clean m-HfO2(-111), N atom (in C9H17N2Zr; bonded to 2 C and Zr, and to Hf of the surface; one of 2 alike) of the adsorbed product of the step ZrCp(NMe2)3 → Zr(C5H5)(NMe2)2* + NMe2*, surface coverage 0.76 nm⁻²
functional: PBEsol ΔSCF on r²SCAN+rVV10 geometries
remark: not checked against measurements; the product may have lower forms
nitrogen 1s core-level binding-energy shift relative to gas-phase CpZr(NMe2)3 N bonded to 2 C and Zr, averaged over 3 atoms: 0.67 eV